Calculated properties

compound, symmetry, system, functional, remark, result
"EtNH2 adsorbed on Si(100)-(2×1), with one OH and one H on each dimer, and every OH on the same side of the row", -, "coverage 0.85 per nm², intact", r²SCAN+rVV10, -, "shortest hydrogen bond (O-H···N, from the surface's H to the acceptor) 1.58 Å"
"bilayer InSe (parallel orientation) at sliding coordinate 0.5 (0 = AbbA BccB, 1 = AbbA CaaC)", -, "under a vertical pressure of 8 GPa, sites lettered from the bottom, anions in capitals", r²SCAN+rVV10, not checked against measurements, energy (enthalpy) relative to AbbA BccB stacking 108.93 meV per unit cell; interlayer spacing between the facing atomic planes 2.569 Å
α-cristobalite SiO2(101) surface with 4.9 single silanol groups per nm², -, "Hf atom (in C3H11HfO3Si; bonded to 3 O, and to 2 O of the surface) of the adsorbed product of the step Hf-O-H* + SiMe3(NMe2) → Hf-O-SiMe3* + HNMe2 (earlier: HfCl4 binds at O-H and loses Cl as HCl, then H2O replaces the grafted group's Cl with OH, releasing HCl (three times)), coverage 0.61 per nm²", PBEsol ΔSCF on r²SCAN+rVV10 geometries, not checked against measurements; the product may have lower forms; less sure for a transition metal in a compound, core-level Hf 4f7/2 binding-energy shift (relative to Hf bonded to 4 Cl in gaseous HfCl4) -1.65 eV
Si dangling bond (backed by three C) with added SH near the interface of SiO2 on the polar faces of 4H-SiC, -, "0.8 Å into the 4H-SiC from interface 1, the Si face, (0001), of 4H-SiC against SiO2", HSE, "one site in one model; the site was built around H, so may be tight; a lower structure may be missing; the passivant also bonds to other atoms; not checked against measurements", binding energy (positive if bound) relative to a free SH radical (charge 0 before and after) 1.71 eV; binding energy (positive if bound) relative to a free SH radical (Fermi level at mid-gap of 4H-SiC) 1.56 eV; binding energy (positive if bound) relative to a free SH radical (Fermi level at the CBM of 4H-SiC) 1.63 eV
S substituting for Al at the Σ3 (112)[1-10] symmetric tilt grain boundary in CsCl-type NiAl, -, 2.49 solute atoms per nm², LAK + Landauer transport, the same calculation in r2SCAN missed its lab check on pure metals' clean boundaries; may not be converged, specific resistance added to the clean boundary's 0.377 fΩ m²; specific resistance 0.683 fΩ m²; mean electron reflection probability 41.6 %; Landauer conductance per area 0.6095 ×10¹⁵ S/m²
the gas-phase dissociative ionization e⁻ + Ga(allyl)Me2 → GaMe2⁺ + allyl + 2 e⁻, -, -, r²SCAN-D4//ωB97X-D3(BJ), not checked against measurements, thermochemical threshold energy at 0 K 8.31 eV
cubic boron monoarsenide, F-43m, antimony substituting for boron, r²SCAN, -, "distance from the Sb atom to its nearest neighbour, As (charge +2) 2.43 Å; displacement of the Sb atom from the lattice site (charge +2) 0.07 Å; distance from the Sb atom to its nearest neighbour, As (charge +1) 2.46 Å; displacement of the Sb atom from the lattice site (charge +1) 0.02 Å; distance from the Sb atom to its nearest neighbour, As (charge 0) 2.49 Å; displacement of the Sb atom from the lattice site (charge 0) 0.39 Å"
dissociation of adsorbed SiH3F into SiH3* and F* on Si-terminated NbSi2(10-12), -, -, rev-vdW-DF2, this method missed its lab check, activation barrier from the adsorbed reactant 0.54 eV; energy of the transition state relative to the gas-phase reactant -0.46 eV
pristine monoclinic HfO2(-111), -, "etch step CF3I(g) → CF3 (on 1 Hf and 1 O) + I (on 2 Hf) (CF3I breaking its C-I bond), 1.31 nm² cell", transition-state theory on RPBE//r²SCAN+rVV10, not checked against measurements, "log10 of the rate of crossing the barrier in s⁻¹ (from the gas at 1 Torr, per free site, 25 °C) -35.2; log10 of the rate of crossing the barrier in s⁻¹ (from the gas at 1 Torr, per free site, 250 °C) -19.6; log10 of the rate of crossing the barrier in s⁻¹ (from the gas at 1 Torr, per free site, 600 °C) -11.0"
amorphous InGaZnO4, -, "Ga atom (neighbours O at 1.85, 1.87 and 1.92 Å; H at 1.60 Å; nearest metal Ga at 2.97 Å; 1.6 Å from the defect) at interstitial H (charge -1; as H on metal; nearest metals Ga at 1.6 Å, Zn at 2.0 Å, Ga at 2.8 Å, In at 3.0 Å and Ga at 3.3 Å)", r²SCAN, such values missed their lab check; a learned potential made the glass; usually not the lowest form at this charge; includes a lasting rearrangement of the glass, quadrupole coupling C_Q of ⁷¹Ga -18.0 MHz; field-gradient asymmetry η 0.63
Zn on Hf's site near the interface of amorphous HfO2 on amorphous InGaZn4O7, -, "4.7 Å into the amorphous HfO2 from interface 1, at a site bonded to 7 O", HSE, one site in one model; its depth differs with its charge, "net spin moment (charge state -2) 0.00 μB; length of the Zn atom's shortest bond, to O (charge state -2) 2.071 Å; intrinsic atomic orbital (IAO) charge of the Zn atom (charge state -2) 1.53 e"
Mo(110) (clean) vs. a-TiO2 (4.1 OH nm⁻²), -, "initial uptake of bis(cyclopentadienyl)dihydridomolybdenum with no inhibitor, precursor at 10 Pa", transition-state theory on r²SCAN+rVV10 (no better than guessing on published processes), "this method missed its lab check on sticking probabilities; first steps on ideal surfaces, not a film's selectivity; one patch of a glass that a learned potential made; this approach missed its lab check on selectivity; uptake on Mo(110) may be too high", log10 of the uptake rate on Mo(110) over that on TiO2 (250 °C) 5.1; log10 of the uptake rate on Mo(110) over that on TiO2 (350 °C) 4.8
a-In–Ga–Zn–O with cation ratio In:Ga:Zn = 3:1:2, -, "In atom (neighbours O at 2.10, 2.11, 2.14, 2.19 and 2.33 Å; nearest metal Zn at 2.90 Å; 1.91 Å from the defect) at an O vacancy (charge +1; the missing O was bonded to 2 In, 1 Ga and 1 Zn; nearest metals In at 1.7 Å, In at 1.9 Å, Ga at 2.2 Å, Zn at 3.0 Å and Ga at 3.4 Å)", HSE06 on r²SCAN geometries, not checked against measurements; a learned potential made the glass; it may ionize in a larger cell; this method's Ga and In couplings were 30 to 70% too small in two measured radicals; the isotropic part lacks core polarization; this form is never the stable one in HSE06, isotropic ¹¹⁵In hyperfine coupling 1011 MHz; principal ¹¹⁵In hyperfine value (smallest in size) 961 MHz; principal ¹¹⁵In hyperfine value (middle in size) 964 MHz; principal ¹¹⁵In hyperfine value (largest in size) 1107 MHz
amorphous In-Ga-Zn oxide (In:Ga:Zn = 1:3:6), -, "Ga atom (bonded to 4 O; 3.95 Å from the defect) at an O vacancy (charge +2; the missing O was bonded to 1 Ga and 3 Zn; nearest metals Zn at 2.1 Å, Ga at 2.3 Å, Zn at 2.5 Å, Zn at 2.6 Å and Zn at 3.1 Å)", HSE06 on r²SCAN geometries, such values missed their lab check; a learned potential made the glass; includes a lasting rearrangement of the glass, quadrupole coupling C_Q of ⁷¹Ga -12.0 MHz
one I atom filling a monovacancy 2.2 Å beneath the Ta(110) surface, -, -, rev-vdW-DF2, -, height of I above the clean surface's top atoms -2.40 Å; displacement of I from the lattice site 0.16 Å; distance from I to the nearest Ta 2.85 Å; Bader charge of I -0.77 e; largest displacement of a host atom 0.12 Å
the gas-phase abstraction MoO2Cl2 + SiCl3 → MoO2Cl + SiCl4, -, -, ωB97X-D3(BJ), -, Hirshfeld charge on the Mo in the first product 0.86 e; Si-Cl distance (new bond in the second product) 2.02 Å; Si-Cl Mayer bond order (new bond in the second product) 1.25; Hirshfeld charge on the Si in the second product 0.34 e